Computed values

Within DFT-HSE06, a Nb dopant on a Ta site in AlIrTcTa (space group F4̄3m, #216) (25% Nb-doped) is found to have a density of states within about 0.4 eV of the Fermi energy of 0.018 states/eV per atom.